Simulation summary

Q: What does r²SCAN+rVV10 give for the initially bare anatase TiO₂(101) surface at an adsorbed HF coverage of 7.8 nm⁻² (1.16 nm² cell) (remark: a rebuilt layer, which a real surface needn't reach; from a provisional projection)?
A: The pre-modification mean ICOHP of the back bonds to Ti that survive, at surface O that becomes bonded to 1 added H is -5.92 eV and the ICOHP_avg,after of retained O–Ti back bonds for surface O coordinated by 1 added H is -4.06 eV.